Computed values

| Formula | Functional | Remark | Result |
|---|---|---|---|
| R-3m Sb2Te3(0001) on P-3m1 La2O2Se(0001) | r2SCAN+rVV10 | - | interfacial work of separation 0.42 J/m^2; shortest interatomic distance across the interface 3.54 Å; interface dipole Δ 0.15 eV |
| SiTe2(10-10)/InN(10-10) interface | r2SCAN+rVV10 | this method failed a lab check: work of separation | interfacial work of separation 1.36 J/m^2 |
| Au(111) on TiSi2(111) (C49 structure) | r2SCAN+rVV10 | - | interfacial work of separation 2.21 J/m^2; work of adhesion (capped at twice the metal surface energy) 2.21 J/m^2; contact angle θ 36 deg; film–substrate separation 1.75 Å |
| I41/amd Mo2N(001) on Fm-3m Ir(100) | r2SCAN+rVV10 | - | interfacial work of separation 4.78 J/m^2; shortest interatomic distance across the interface 2.14 Å; contact potential difference Φ(Mo2N) − Φ(Ir) -2.05 eV |
| Pa-3 RuTe2(111) on P63/mmc MoS2(0001) | r2SCAN+rVV10 | - | interfacial work of separation 0.33 J/m^2; shortest interatomic distance across the interface 3.36 Å; interface dipole Δ -0.14 eV |
| NaTlO2(10-14)/Cu3PSe4(110) interface | r2SCAN+rVV10 | - | interfacial work of separation 0.41 J/m^2; shortest interatomic distance across the interface 1.95 Å; interface dipole Δ -0.71 eV |
| AlGaN2(010) [wurtzite (10-10)]/PbSe(100) interface | r2SCAN+rVV10 | - | interfacial work of separation 0.87 J/m^2; shortest interatomic distance across the interface 2.43 Å; interface dipole Δ 0.60 eV |
| Ag2BaSnSe4(010)/Ge4As2Te7(0001) interface | r2SCAN+rVV10 | - | interfacial work of separation 0.26 J/m^2; shortest interatomic distance across the interface 3.39 Å; interface dipole Δ 0.11 eV |
| AgInSe2(101)/AgGaTe2(101) interface, lattice match 2 | r2SCAN+rVV10 | - | interfacial work of separation 0.88 J/m^2; shortest interatomic distance across the interface 2.43 Å; interface dipole Δ 0.10 eV |
| ZrSiO4(100)/CdBr2(0001) [4H polytype] interface | r2SCAN+rVV10 | - | interfacial work of separation 0.26 J/m^2; shortest interatomic distance across the interface 3.18 Å; interface dipole Δ 0.11 eV |
| W(110) on YSi(111) (CrB structure) | r2SCAN+rVV10 | - | interfacial work of separation 3.42 J/m^2; work of adhesion (capped at twice the metal surface energy) 3.42 J/m^2; contact angle θ 97 deg; film–substrate separation 1.91 Å |
| AlN(10-10)/TeO2(101) interface | r2SCAN+rVV10 | - | interfacial work of separation 2.24 J/m^2; shortest interatomic distance across the interface 1.74 Å; interface dipole Δ 0.06 eV |
| film of V(110) on paratellurite-structured TeO2(101) | r2SCAN+rVV10 | the interface didn't stay intact; this method failed its lab check | interfacial work of separation 4.62 J/m^2; work of adhesion (capped at twice the metal surface energy) 4.62 J/m^2; contact angle θ 55 deg |
| film of TiN(001) on Ta-terminated TaN(10−11) (tungsten carbide type) | r2SCAN+rVV10 | - | interfacial work of separation 2.65 J/m^2; work of adhesion (capped at twice the metal surface energy) 2.65 J/m^2; contact angle θ 61 deg; film–substrate separation 2.25 Å |
| InAs(110)/rhombohedral CuAlO2(01-12) interface | r2SCAN+rVV10 | - | interfacial work of separation 0.79 J/m^2; shortest interatomic distance across the interface 2.39 Å; interface dipole Δ 0.26 eV |
| P6/mmm SrAg5(0001) on C2/m Hf2Te(100) | r2SCAN+rVV10 | - | interfacial work of separation 1.65 J/m^2; shortest interatomic distance across the interface 2.78 Å; contact potential difference Φ(SrAg5) − Φ(Hf2Te) 0.08 eV |